| crystal | space group | system | functional | result |
|---|---|---|---|---|
| TiWCN | P3 | P = 5 GPa | PBE | dilatation ΔV/V -1.885 % |
| K2HgO2 | I4/mmm | -3% biaxial strain in the (110) plane, other dimensions held | HSE06@PBE | theoretical minimum direct energy gap 3.831 eV |
| AuGaSeTe | R3m | - | PBE+D3(BJ) | density of states within about 0.2 eV of the Fermi energy 0.683 states/eV per atom; average Fermi velocity 4.151 10⁵ m/s |
| Cu2GaScO4 | P-3m1 | - | SevenNet-0 (machine-learned potential) | compression modulus 136 GPa |